Task: estimate the r²SCAN result for GaAg₂BO₄(101) surface (space group I-4).
Answer: surface energy 0.59 J/m²

Q: What does r²SCAN give for La2SnTe2 (space group P4/nmm)?
A: The calculated band gap is 0.00 eV.